CsI$_6$Li$_2$Sb (space group R-3, #148); r2SCAN shifted to the HSE06 gap + SOC; direct absorption onset at α = 1 μm⁻¹ 3.02 eV; theoretical energy difference ΔE (absorption onset minus band gap) 0.08 eV; direct absorption onset at α = 10 μm⁻¹ 3.02 eV; direct optical absorption coefficient α at λ = 589 nm 0.00 per μm; ideal solar cell efficiency η (thickness L = 0.5 μm, direct absorption) 4.2 %
F$_6$GeHg$_3$S$_2$ (space group C2/m, #12); r2SCAN shifted to the HSE06 gap; direct absorption onset at α = 1 μm⁻¹ 4.31 eV; theoretical energy difference ΔE (absorption onset minus band gap) 0.25 eV; direct absorption onset at α = 10 μm⁻¹ 4.92 eV; direct optical absorption coefficient α at λ = 589 nm 0.00 per μm; ideal solar cell efficiency η (thickness L = 0.5 μm, direct absorption) 0.0 %